First-principles data

GGA-PBEsol predicts that MgCdSSe (Pmm2) has a calculated minimum direct band gap of 1.579 eV.

r²SCAN gives diniobium pentoxide (Pbam) an energy difference ΔE with respect to the I4/mmm phase of -70.62 meV atom⁻¹.

DFT-LDA gives a sheet of NbS2 (-1.5% uniaxial strain in its plane, at right angles to a shortest lattice vector) an average DOS within approximately ±0.2 eV of the Fermi level of 0.857 states/eV per atom.

GGA-PBE gives SrAuBi (P6<sub>3</sub>/mmc) (+1% (10-10) biaxial strain, out-of-plane dimension fixed) a softest optical mode frequency at q = 0 (negative if unstable) of -26.36 cm⁻¹.

DFT-LDA predicts that LiZnAuSn (F-43m) has an E<sub>f</sub> of -0.28 eV per atom.

bond-order (force field) gives Cd<sub>3</sub>SeTe<sub>2</sub> (C2) ((001) biaxial strain, ε = +3%) (remark: doubtful: it relaxed to a cell whose proportions differ from the given one's by over 8%) a volume per atom of 29.3 Å³/atom.

GGA-PBEsol gives LaRu2Cd2B (P4/mmm) (+1.5% biaxial strain in the (001) plane) an a-axis lattice constant of 4.318 angstrom, a cell length c of 5.855 angstrom, a crystallographic density D<sub>x</sub> of 8.770 g cm⁻³, a mean nearest-neighbour distance of 2.458 angstrom, a shortest B nearest-neighbour distance of 2.159 angstrom and a longest B bond length in the first coordination shell of 2.159 angstrom.

r²SCAN predicts that ScPb2TaO6 (Amm2) (remark: doubtful) has an electron effective mass of 0.36 mₑ.